PET-OMat-S (machine-learned potential) predicts that Ag5Au3 (Amm2, no. 38) has a formation energy from the elements of -0.05 eV/atom. DFT (PBEsol) predicts that MgAl2Se2Te2 (C2, no. 5) has a formation energy from the elements of -0.72 eV/atom. MS-B86bl predicts that Cr6PdGa (Pm-3, no. 200) has a formation energy from the elements of 0.19 eV/atom. DFT-LDA predicts that Ba2Ag2ZnO2Se2 (I4/mmm, no. 139) has a formation energy from the elements of -1.63 eV/atom. PET-OMat-S+D3(BJ) (machine-learned potential) gives NaCuHgSiS4 (I-4, no. 82) a formation energy from the elements of -0.64 eV/atom. DFT (PBEsol) predicts that WTi2O6 (P-31m, no. 162) has a formation energy from the elements of -2.69 eV/atom. rev-vdW-DF2 gives Sb3AsTe3 (R-3m, no. 166) a formation energy from the elements of -0.07 eV/atom. r2SCAN meta-GGA gives TaAu2 (Immm, no. 71) a formation energy from the elements of -0.05 eV/atom. DFT (PBEsol) gives TiGe2SiO8 (Cmmm) a formation energy from the elements of -2.32 eV/atom. PET-OMat-S (machine-learned potential) gives Fe2CoPt3 (P2/m, no. 10) a formation energy from the elements of -0.20 eV/atom. r2SCAN meta-GGA gives Cu2MgI4 (Cmmm, no. 65) a formation energy from the elements of -0.63 eV/atom. DFT (PBEsol) gives Ta6V6PdPt3 (R3, no. 146) a formation energy from the elements of -0.35 eV/atom.